Computed values

formula, case, theory, remark, result
"slab model of the orthorhombic Pca21 Hf0.5Zr0.5O2 (111) surface (free-standing, 5 cation layers)", "Ps along c, interleaved Hf and Zr atomic layers, double-sided NH3 adsorption, 1 per side per 45 Å² cell", r2SCAN+rVV10, not checked against measurements, "average bond length of NH3 coordinated to 1 cation on the negatively polarized surface 2.33 Å; average net Bader charge of 1-fold cation-coordinated NH3 at the negative polar surface 0.08 e; mean cation–O bond length for 2-coordinate O on the negatively polarized surface 2.01 Å; avg. O Bader charge (bound to 2 cations, negative polar face) -1.28 e; mean cation–O bond length for 3-coordinate O on the negatively polarized surface 2.14 Å; avg. O Bader charge (bound to 3 cations, negative polar face) -1.33 e"
"slab model of the orthorhombic Pca21 ZrO2 (111) surface (free-standing, 5 cation layers)", "polar axis [001], NH3-covered surfaces (3 NH3/46 Å² each)", r2SCAN+rVV10, not checked against measurements, "⟨d(M–NH3)⟩ for NH3 bound to 1 cation on the P+ face 2.44 Å; mean atoms-in-molecules (AIM) charge of NH3 linked to 1 cation on the positively poled face 0.02 e; avg. O bond length (O CN = 2, positive polar face) 2.06 Å; avg. Bader charge of O (CN = 2, +P surface) -1.31 e; avg. O bond length (O CN = 3, positive polar face) 2.14 Å; avg. Bader charge of O (CN = 3, +P surface) -1.33 e"